First-principles data

| formula | case | method | remark | final-state (FS) bond length of the new Si–O bond [Å] |
|---|---|---|---|---|
| amorphous SiO2 surface with an OH density of 4.1 nm⁻² | reaction O-H* + Si3H8 → O-SiH2(SiH3)* + SiH4, surface cell area 1.45 nm² | r²SCAN+rVV10 | one patch of a glass that a learned potential made; the slab has a lower form | 1.64 |